Simulation summary

A neutral Cu antisite on the Te site in monoclinic Cu2ZnSiSe3Te (Cm, no. 8) (supercell size: 32 atoms) was studied in r2SCAN+D3(BJ)-ATM, where its calculated energy of the lowest unoccupied state relative to the highest occupied state equals 0.000 eV.
Within HSE, an O substitutional on N in trigonal Zr2N2S (P-3m1, no. 164) (on 1 of 12 sublattice sites) is found to have a calculated energy of the lowest unoccupied state relative to the highest occupied state of 0.000 eV.